First-principles data

Crystal; Symmetry; System; Method; Remark; Result
Mg8LaZn4; I4/mmm; neutral Zn-on-La antisite, 52-atom cell, from the pure elements; r2SCAN; doubtful; formation energy 2.90 eV
InYb3C; Pm-3m; tin at the indium position (SnIn), sublattice concentration 1/8; rVV10; -; density of states within about 0.4 eV of the Fermi level 1.233 states/eV per atom
NiGaO3; R-3; -; HSE06; doubtful: the run may have ended in a false, metastable or unconverged electronic or spin state; theoretical band gap 0.00 eV
Ag3CuF8; R-3m; Au substituting for Cu, 1 in 4; PBEsol; doubtful; "net spin moment of the cell 0.402 μB; largest spin moment on one atom 0.705 μB"
Cs3H2Br; P-3m1; Ba substituting for Cs (next to 6 H), 1 in 12; r2SCAN; -; "theoretical widest gap near the Fermi level 2.706 eV; theoretical gap between filled and empty levels 0.000 eV"
Ru6CoCuAl8; P4/mmm; Fe substituting for Co, 1 in 4; MACE-MPA-0 (machine-learned potential); -; substitution energy 0.49 eV
CoCsC4O4; I-4; neutral vacancy on the cobalt sublattice (VCo), periodic cell with 40 atoms; GW (G0W0@r2SCAN); -; "theoretical widest gap near the Fermi level 2.998 eV; theoretical gap between filled and empty levels 2.414 eV"
HgZr; P4/mmm; tantalum at the zirconium position (TaZr), sublattice concentration 1/16; r2SCAN; -; density of states within about 0.4 eV of the Fermi level 0.874 states/eV per atom
HgPd5Se; P4/mmm; -; PBEsol+DMFT; -; "largest lasting moment of a d shell in the paramagnet 0.022 μB; largest instantaneous moment of a d shell 0.680 μB"
Bi2In2CuAg; F222; neutral bismuth on the silver site (BiAg), 36-atom cell, chemical potentials of the pure elements; r2SCAN; -; formation energy 0.93 eV
Ir5MoV4; P4/mmm; (101)-oriented surface, 8.1 Å thick; PET-OMat-S (machine-learned potential); -; surface energy 2.71 J/m²
GaB2P2Sb; P3m1; germanium at the phosphorus position (GeP) (next to 3 B and 1 Ga), sublattice concentration 1/8; r2SCAN; -; substitution energy 0.37 eV